Simulation summary

Compound & Symmetry & System & measured & Method & Remark & Result \\
\hline
intermetallic MoPt$_{2}$ & Immm & (100) top surface, current along [010], single crystal with fully diffuse surfaces & - & PBEsol + a Boltzmann size-effect model & not checked against measurements; its bulk resistivity comes from a calculation that missed its lab check; the lattice has imaginary phonons at 295 K in one or more functionals & line resistivity at 295 K (5 nm CD, aspect ratio 1) 42.1 micro-ohm cm; line resistivity at 295 K (10 nm CD, aspect ratio 1) 29.4 micro-ohm cm; line resistivity at 295 K (20 nm CD, aspect ratio 1) 23.2 micro-ohm cm \\
Gd:Hf$_{0.5}$Zr$_{0.5}$O$_{2}$ in the antipolar Pbca phase, 6.25 cation% Gd, with compensating V_O on 1.56% of O sites & - & clamped to the polar phase's (111) plane at +2% biaxial strain, in its own lowest orientation, one quasi-random Hf15Zr15Gd2O63 cell & - & DFT-PBEsol & not checked against measurements & minimum pseudocubic lattice parameter 5.077 Å; second-longest pseudocubic lattice parameter 5.126 Å; longest pseudocubic lattice constant 5.285 Å \\
clean tungsten (110) surface & - & reaction HfCp(NMe2)3 → Hf(C5H5)(NMe2)2* + NMe2* (HfCp(NMe2)3 = (cyclopentadienyl)tris(dimethylamido)hafnium) at a full inhibitor layer of benzaldehyde (bound by benzaldehyde → C7H5O* + ½ H2; 2.0 per nm²), 1.48 nm² cell, gas at 10 Pa & - & transition-state theory on r²SCAN+rVV10 & not checked against measurements; from a constrained structure, not a true saddle; the inhibitors move aside, over an unknown barrier; with estimated vibrations & base-10 logarithm of the Arrhenius A factor for reaction from the adsorbed precursor state in s⁻¹ at 250 °C 8.2; common logarithm of the forward reaction rate coefficient (per second, from the adsorbed state) at 250 °C -22.9 \\
Ga(NMe2)3 adsorbed on α-cristobalite SiO2(101) with 4.9 single silanols per nm² & - & coverage 0.61 per nm², intact & - & ωB97M-V//r²SCAN+rVV10 & the same calculation in r2SCAN+rVV10 missed its lab check; counts from the monomer, though the vapour can be largely dimers; at best metastable, as a reacted form is lower in r2SCAN+rVV10 & adsorption energy E$_{ads}$ (negative = exothermic) -1.30 eV \\
Y-doped polar orthorhombic Hf$_{0.5}$Zr$_{0.5}$O$_{2}$ (Pca2₁) with Y on 6.25% of cation sites and charge-compensating vacancies on 1.56% of O sites & - & stress-free, one quasi-random Hf15Zr15Y2O63 cell, uniform polarization reversal through the tetragonal structure & - & DFT (LDA) & not checked against measurements & activation barrier for ferroelectric switching 39.4 meV per formula unit; energy of the switched state referenced to the as-built state, dopants staying on the same sites 14.9 meV per formula unit; c-axis spontaneous polarization, half the polarization change on switching 51.2 μC cm⁻² \\
Si(100)-(2×1):H with one H per dimer atom & - & reaction Si-H* + Hf(NEtMe)4 → Si-NEtMe* + HfH(NEtMe)3 (Hf(NEtMe)4 = tetrakis(ethylmethylamido)hafnium), 1.18 nm² cell & - & ωB97M-V//r²SCAN+rVV10 & r2SCAN+rVV10 missed its lab check on barriers; a higher saddle may lie on the way; an unconfirmed saddle; crowded by its periodic images & energy barrier with respect to the adsorbed state 1.07 eV; transition-state energy relative to the separated reactants 0.07 eV \\
sapphire (aluminium oxide) & - & Ge–vacancy defect pair (Ge$_\text{Al}$–v$_\text{O}$), charge +1 & - & DFT-r2SCAN & such values missed their lab check & initial-state chemical shift of the oxygen 1s binding energy, referenced to the perfect lattice, for the atom with the higher value of 2 distinct kinds lying 3.1 Å from the centre of the defect 0.82 eV; O 1s initial-state CLS (binding-energy scale, perfect-crystal reference) of one atom at a distance of 3.2 Å from the defect centre 0.77 eV; O 1s initial-state CLS (binding-energy scale, perfect-crystal reference) of one atom at a distance of 3.4 Å from the defect centre 0.49 eV \\
gaseous [CuI]2 & - & name: copper monoiodide dimer & - & PBE0-D3(BJ)//ωB97X-D3(BJ) & not checked against measurements & AIE 8.47 eV; EA (adiabatic, to the rearranged anion) 1.42 eV \\
clean RuAl(110) & - & S atom (bonded to H and C, and to 2 Ru of the surface) of intact adsorbed MeSH, coverage 1.00 per nm² & - & PBEsol ΔSCF on r²SCAN+rVV10 geometries & its lab check passed, but had no case like this; at best metastable, as a reacted form is lower & binding energy of the S 2p3/2 photoemission line (zero at the Fermi level, calibrated using one measured line) 164.20 eV \\
IGZO & P2/m & F–Li defect pair (F$_\text{O}$–Li$_\text{Zn}$), Ga and Zn ordered in rows, charge +1, spin 1/2, on the O site with 3 In and 1 Zn at a mean 2.12 Å, about Cs symmetry, nucleus: O with 2 Ga at 1.91 to 2.09 Å and 2 Zn at 1.98 to 2.02 Å, 2.69 Å from the atom with the most spin, mean of 2 alike & - & DFT-HSE06 & - & oxygen-17 hyperfine interaction tensor eigenvalue closest to zero 1.73 MHz; oxygen-17 hyperfine interaction tensor eigenvalue with the middle absolute value 1.81 MHz; ¹⁷O principal hyperfine coupling constant (largest in magnitude) -21.7 MHz; core contribution to the ¹⁷O Fermi contact term 6.36 MHz \\
amorphous Si$_{3}$N$_{4}$ with surface densities of 4.3 NH$_{2}$ and 4.3 NH per nm² & - & reaction [CHO2]* + Hf(NMe2)4 → NMe2* + [CHO2]Hf(NMe2)3 (Hf(NMe2)4 = tetrakis(dimethylamido)hafnium) at a full inhibitor layer of HCOOH (bound by HCOOH + NH2* → CHO2* + NH3; 4.3 per nm²), 1.16 nm² cell, gas at 10 Pa & - & transition-state theory on HSE06-D3(BJ)//r²SCAN+rVV10 & not checked against measurements; an unconfirmed saddle; its edge-sharing tetrahedra may be unusually reactive; one patch of a glass that a learned potential made; other bonds change too; the slab has a lower form; with estimated vibrations & log10 of the net turnover frequency in s⁻¹ at 150 °C, neglecting competing reactions -4.9; log10 of the net turnover frequency in s⁻¹ at 250 °C, neglecting competing reactions -4.9; log10 of the net turnover frequency in s⁻¹ at 350 °C, neglecting competing reactions -5.0 \\
[HfF(OH)(H$_{2}$O)$_{5}$]2+ cation in aqueous media & - & distorted pentagonal bipyramidal, singlet & - & ωB97M-V/SMD//B3LYP-D4 with no outer waters & - & Wiberg index for the hafnium–fluorine bond 0.70; Hf-OH bond order (Wiberg) 0.97; Hf–O$_{w}$ Wiberg bond index (min) 0.34; maximum Hf–OH₂ Wiberg bond index 0.41 \\
amorphous In-Ga-Zn oxide (In:Ga:Zn = 2:1:3) & - & Zn atom (bonded to 4 O; to 6 O without the defect; 2.44 Å from the defect) at interstitial H (charge +1; as a hydroxyl; nearest metals Zn at 2.4 Å, Zn at 2.4 Å, In at 2.7 Å, In at 2.8 Å and In at 2.8 Å) & - & DFT-r2SCAN & such values missed their lab check; a learned potential made the glass & C_Q(⁶⁷Zn) 22.6 MHz; quadrupole asymmetry parameter η 0.57 \\
brookite TiO2 with 2 Te for Ti in 8 formula units & - & one quasi-random cell, stress-free & - & DFT-PBEsol & the same calculation in r2SCAN+rVV10 missed its lab check; these methods wrongly put other TiO2 phases below rutile; the brookite cell's phonons weren't tested & energy with the rutile phase taken as zero -36.9 meV per formula unit \\
m-hafnium dioxide & - & B interstitial (B$_\text{i}$), net spin 0 μB at charge -1 and 1 μB at charge -2 & - & DD-r²SCAN & one charge is never the lowest (negative U) & transition level ε(-/2-) measured from the VBM 5.57 eV; transition level ε(-/2-) measured down from the CBM 1.01 eV \\
rhodium trifluoride & R$\bar{3}$c & - & formation enthalpy -143.6 kcal/mol (298 K) & optB88-vdW//rev-vdW-DF2 & not checked against measurements & ΔH$_{f}$ -1.70 eV per atom \\
In-Ga-Zn oxide (amorphous, 3:1:2 metal atomic ratio) & - & O atom (of a hydroxyl; neighbours Zn at 1.94 Å (which has 4 O), Zn at 2.11 Å (4 O), In at 2.30 Å (6 O); H at 0.975 Å; 0.98 Å from the defect) at interstitial H (charge +1; as a hydroxyl; nearest metals Zn at 2.3 Å, Zn at 2.5 Å, Zn at 2.5 Å, In at 2.6 Å and In at 2.7 Å) & - & LAK ΔSCF on r²SCAN geometries & a learned potential made the glass; without the cell's charged background, about 0.2 eV higher per unit of positive charge & O 1s XPS binding energy shift vs. the mean over O atoms in the defect-free film 2.11 eV \\
CH$_{3}$CH$_{2}$CH$_{2}$CH$_{2}$/Rh(211) adsorption system & - & - & - & rev-vdW-DF2 & this method missed its lab check & formation energy w.r.t. CH$_{4}$(g) + H$_{2}$(g) 1.64 eV \\
Er-doped polar orthorhombic HfO$_{2}$ (Pca2₁) with Er on 6.25% of cation sites and charge-compensating vacancies on 1.56% of O sites & - & stress-free, one quasi-random Hf30Er2O63 cell, uniform polarization reversal with oxygen crossing the cation planes, through Pbcm & - & DFT (LDA) & the same calculation in r2SCAN+rVV10 missed its lab check; real films switch at far lower fields & E$_{c}$ (intrinsic, max. path slope, forward) 19.6 MV/cm; theoretical intrinsic coercivity from the steepest slope of the polarization-reversal path, backward 18.7 MV/cm \\
an isolated pair of neutral Sb and Cs atoms & - & lowest electronic state found, relative to the separate atoms & - & scalar-relativistic CCSD(T) & not checked against measurements & E$_{int}$ at R = 2.8 Å 0.012 eV; E$_{int}$ at R = 3 Å -0.506 eV \\
Si0.5Ge0.5(100), with OH on each dimer's Si and H on its Ge, on alternate sides of the row & - & recoil ejection of GeH from the surface, kick along the outward normal to the group GeH as a whole, which has 1 Ge-Ge and 2 Ge-Si bonds to the surface and whose Ge lies 2.12 Å below the highest atom, 1.22 nm² cell at 0 K, one trajectory after a recoil of 8.166 eV & - & r²SCAN molecular dynamics & - & ΔE$_{pot}$ at 11.8 fs 0.92 eV; ΔE$_{pot}$ at 23.8 fs 2.60 eV; ΔE$_{pot}$ at 38.8 fs 4.22 eV; ΔE$_{pot}$ at 57.32 fs 4.49 eV; ΔE$_{pot}$ at 82.86 fs 5.85 eV; ΔE$_{pot}$ at 112.17 fs 5.76 eV \\
the gas-phase dissociation Rh(Me-amd)(CO)⁺ → Rh(Me-amd)⁺ + CO & - & Me-amd: N,N'-dimethylacetamidinato & - & ωB97M-V//ωB97X-D3(BJ) & not checked against measurements & ΔE$_{diss}$(0 K) 1.62 eV \\
α-quartz GeO2 & P3121 & As on Ge's site & - & r²SCAN with HSE06 band edges & this method missed its lab check & highest stable defect charge state 1 e; minimum stable charge q$_{min}$ -1 e \\
Ti substituting for Si at the coincidence interface of C54 TiSi2(001) with Ti-terminated TiN(111) & - & substituting on the most compressed Si site, one antisite atom per 1.38 nm², matched at 7:19 surface cells, rotated by 4.2°, TiN strained by -3.1% and -3.6%, with a the shortest axis and c the longest & - & DFT-r2SCAN & not checked against measurements; an idealized interface, with no sites tried inside the TiN; a lower, rearranged form isn't counted; may not be fully relaxed; the host has moments that may be an artifact; the interface was relaxed in a higher electronic state & segregation energy E$_{seg}$ (zero: solute substituting in bulk TiSi$_{2}$, negative: bound) -0.36 eV \\
Al-doped 3C-SiC (F-43m, 7.6×10²⁰ cm⁻³, 1.56% of Si sites substituted) & - & periodic array of neutral dopants, at the undoped r2SCAN lattice, no spin-orbit coupling & - & TASK on r²SCAN geometries & the same calculation in HSE06 missed its lab check & optical m* (undoped host, RBA, same hole density p) 0.654 mₑ; rigid-band unscreened plasma energy of the pristine host at equal hole density 1.26 eV \\
unpassivated clean AlN(10$\bar{1}$0) surface & - & reaction SiH4(g) → SiH3* + H* (dissociative adsorption; SiH3 goes to the N atom and H to the Al atom) at two bonded surface atoms (bare Al and bare N), 1.23 nm² cell & - & HSE06-D3(BJ)//r²SCAN+rVV10 & not checked against measurements & E$_{ads}$ of the unreacted molecule (negative = bound) -0.67 eV; reaction energy relative to the separated reactants -2.77 eV \\
monoclinic (P21/c) Hf0.5Zr0.5O2 with Mg on 3.12% of the cation sites and compensating vacancies on 1.56% of the O sites & - & clamped to the polar phase's (111) plane at +3% biaxial strain, in its own lowest orientation, one quasi-random Zr16Hf15MgO63 cell & - & DFT-PBEsol & not checked against measurements & mean strain-clamped static permittivity, electronic plus ionic 20.6; static ε$_{zz}$ at fixed strain, z along the film normal, the long axis at about 55° and the twofold axis at about 55° to z, and z within the obtuse angle 21.0; direction-averaged optical permittivity 5.19; lowest principal static κ at fixed strain 16.8; intermediate principal static dielectric constant at constant strain 21.7; highest principal component of the static clamped-strain permittivity 23.3 \\
intralayer interstitial Li in free-standing monolayer MoSe$_{2}$ (2H phase) & - & - & - & DFT-HSE06 & the same atoms are lower as another defect; such sites, shapes and spins missed their lab check & Bader charge of the Li atom in charge state -2 0.79 e \\
polar orthorhombic (Pca21) HfO2 with Lu on 18.8% of the cation sites and compensating vacancies on 4.69% of the O sites & - & stress-free, one quasi-random Hf26Lu6O61 cell, uniform polarization reversal with the polar and spacer layers swapping roles & - & DFT-r2SCAN & not checked against measurements; the polar phase is strongly distorted; a more distorted form of the stress-free polar phase is lower & activation barrier for ferroelectric switching 65.3 meV per formula unit; energy of the switched state referenced to the as-built state, dopants staying on the same sites 62.3 meV per formula unit; c-axis spontaneous polarization, half the polarization change on switching 34.1 μC cm⁻² \\
Y–O bond cleavage in Y(OH)F(H$_{2}$O)-OY(OH)$_{2}$(H$_{2}$O) (a cluster model of Y$_{2}$O$_{3}$) by HF$_{2}$⁻ in aqueous solution & - & 3 further explicit waters, etchant at 1 mol/L, a path on which the metal first binds the new group & - & PBE0-D3(BJ)/SMD//B3LYP-D4 & this method missed its lab check; no saddle was found, so a constrained structure stands in for it; includes the metal's uptake of water; the metal may hold too few waters; forms with a further bridge, which can be much lower, were left out & Gibbs free energy change from the isolated reactants to transition state 3 (yttrium–oxygen bond scission) at 25 °C -79.1 kJ mol⁻¹ \\
WO$_{2}$Cl$_{2}$ + HCHO → W(HCOO)(OH)Cl$_{2}$ addition transition state in the gas phase & - & singlet path, step 2 of 2 & - & ωB97X-D3(BJ) & - & hydrogen–carbon distance for the bond that the reaction cleaves 1.55 Å; Mayer bond index of the H-C bond that the reaction cleaves 0.44; H–O distance (bond formed in the reaction) 1.24 Å; H-O Mayer bond order (bond formed by the reaction) 0.49; C–O distance (bond formed in the reaction) 1.34 Å; C-O Mayer bond order (bond formed by the reaction) 1.04 \\
a-Ga-Zn-O (Ga:Zn = 5:1) containing an H_i defect & - & mean over sites & - & DD-PBE0 & a learned potential made the glass; not checked against measurements; leaves out levels buried in the valence band, so may be too shallow; some of its traps are shallow in r2SCAN, and may ionise in a larger cell & filled Kohn-Sham defect level relative to the conduction band minimum (charge -1, as a hydroxyl beside two trapped electrons) -3.15 eV \\